DFT results

According to PBEsol + Kubo-Greenwood, randomly placed Mo atoms on Al sites in RuAl (Pm-3m) (2.8 per 100 lattice sites, or 6% of the Al sites, atoms at rest, averaged over directions) (remark: not checked against measurements) has a residual resistivity of 14.9 μΩ cm and a residual resistivity per defect concentration of 5.3 μΩ cm per % of sites.
According to PBEsol + Kubo-Greenwood, a random distribution of tungsten vacancies in Si₂W (#139) (3.2 defects per 100 lattice sites, i.e. 10% of the W sublattice, static lattice, directionally averaged) (remark: not checked against measurements; over 15% unsure, as the sampled cells differ; the extrapolation to zero broadening is over 20% unsure; the cells have too few levels near the Fermi level for a sure extrapolation; the true value may be far higher, owing to localization; the host has few or slow carriers, so it may be off severalfold) has a residual resistivity of 358 μΩ cm and a residual resistivity per defect concentration of 110 μΩ cm per % of sites.
According to PBEsol + Kubo-Greenwood, Ge randomly substituted for Si in NiSi (#62) (3.1 defects per 100 lattice sites, i.e. 6% of the Si sublattice, static lattice, directionally averaged) (remark: not checked against measurements; the extrapolation to zero broadening is over 20% unsure; unreliable and perhaps mostly an artifact, as the method gives even the perfect crystal a sizable resistivity) has a residual resistivity of 2.2 μΩ cm and a residual resistivity per defect concentration of 0.70 μΩ cm per % of sites.
At the LDA + Kubo-Greenwood on PBEsol geometries level, a random distribution of silicon vacancies in PtSi (#62) (12.0 defects per 100 lattice sites, i.e. 24% of the Si sublattice, static lattice, directionally averaged) (remark: not checked against measurements; the perfect host distorts too; part may come from the host's own distortion; a cell changed shape, which a film might not allow) shows a residual resistivity of 157 μΩ cm and a residual resistivity per defect concentration of 13 μΩ cm per % of sites.
At the r²SCAN + Kubo-Greenwood on PBEsol geometries level, Si randomly substituted for Ti in Si₂Ti (#63) (3.0 defects per 100 lattice sites, i.e. 9% of the Ti sublattice, static lattice, directionally averaged) (remark: not checked against measurements; many defects may have changed form on relaxing) shows a residual resistivity of 89.2 μΩ cm and a residual resistivity per defect concentration of 29 μΩ cm per % of sites.